Calculated properties

PET-MAD-S 1.6 (machine-learned potential) gives a neutral indium vacancy (V_In) in InPtRh2 (space group No. 139) (relative to the pure elements, supercell of 32 atoms) a defect formation energy of 3.1 eV.
r2SCAN+rVV10 gives Ru2Co5Cu5 (space group P3m1) (remark: doubtful: it includes the strain energy of another functional's geometry) a formation enthalpy of 0.1 eV/atom.
GGA-PBEsol gives BaCu4Rb19Sb8 (space group No. 8) (remark: doubtful: the moment doesn't fit the electron count, so bands are partly filled on this k-mesh) a maximum local spin moment of 0.068 μ_B.
GGA-PBEsol predicts that the (11-20) surface of AuAg (space group P-6m2) (5.7 Å film) has a γ_surf of 1.2 J/m^2.
GGA-PBEsol gives CNbTa(11-20) surface (space group No. 156) (film thickness 4.7 Å) a work function of 3.6 eV.
r²SCAN predicts that Al3CuRu (space group No. 107) has a formation enthalpy of -0.5 eV/atom.
EAM (force field) predicts that Co5Fe3Pd2 (space group No. 156) has a bulk modulus B of 160 GPa.
r²SCAN predicts that AsHfRh(10-10) surface (space group No. 189) (film thickness 11.4 Å) has a work function of 3.8 eV.
HSE06 gives neutral oxygen in an interstitial position (O_i) in L12 CrPd3 (space group No. 221) (simulation box of 32 atoms) a total spin moment m_s of the cell of 0.002 μ_B and a maximum local spin moment of 3.745 μ_B.
PET-OMat-S+D3(BJ) (machine-learned potential) gives BrCl3I4Zr2 (space group No. 1) a volume per atom of 35 Å³ per atom.
GGA-PBEsol gives W substituting for Y (site 2 of 2) in cubic Y2O3 (space group Ia-3) (1 in 16) (remark: doubtful: differences from other cells or methods may come from unequal k-meshes, smearings or other settings) a maximum local spin moment of 1.488 μ_B.
HSE06 gives CdHgMg3SeTe4 (space group No. 8) an isotropic shear modulus μ (Hill approximation) of 14.42 GPa, a Young's modulus E in the Hill approximation of 38.57 GPa, an energy relative to the composition-weighted average of Cd4HgSeTe4 and Mg4HgSeTe4 in their Imm2 forms of -3.362 meV per atom, a ν (Hill average) of 0.337, an isotropic aggregate V_P of 3.456 km s⁻¹ and a polycrystalline shear wave velocity of 1.713 km s⁻¹.
LDA predicts that gallium on the germanium site (Ga_Ge) in BeGeSb2 (space group No. 122) (substitution level 1/10) has a calculated energy gap between occupied and unoccupied states of 0.000 eV.
MACE-MPA-0 (machine-learned potential) predicts that O4SbTl (space group No. 65) has a bulk modulus B of 118 GPa.
GGA-PBEsol gives Bi2O2S(001) surface (space group No. 58) (film thickness 9.5 Å) (remark: doubtful: this method may have relaxed the cell to another structure than the given one) a calculated energy gap of 0.1 eV.
r2SCAN+D3(BJ) predicts that Se substituting for Te (site 5 of 5) in Bi4STe5 (space group P1) (1 in 15) has a substitution energy of -0.2 eV.
rVV10 gives AgAuZr2 (space group No. 99) (remark: doubtful: it includes the strain energy of another functional's geometry) a formation enthalpy of -0.3 eV/atom.
GGA-PBEsol predicts that AgZn2 (space group No. 194) (remark: doubtful) has a DOS near E_F (about ±0.4 eV) of 0.194 states/eV per atom.
optB86b-vdW gives the (100) surface of KLiZnTe2 (space group C2/m) (18.0 Å film) a calculated E_g^dir of 1.458 eV.
r²SCAN predicts that B4C4LaLu (space group No. 83) has a formation enthalpy of -0.5 eV/atom.
r²SCAN predicts that Ag3LaSb2(10-10) surface (space group No. 164) (film thickness 12.0 Å) (remark: doubtful) has a work function of 4.2 eV.
r²SCAN predicts that RhSnZn(110) surface (space group No. 216) (film thickness 6.4 Å) has a γ_surf of 1.1 J/m^2.
AM05 gives As6CsNa15Rb2 (space group No. 157) a formation enthalpy of -0.3 eV/atom.
HSE06 gives BrCa4IN2 (space group No. 166) a calculated E_g^dir of 3.506 eV and a hole eff. mass (directional harmonic avg.) of 0.643 m_e.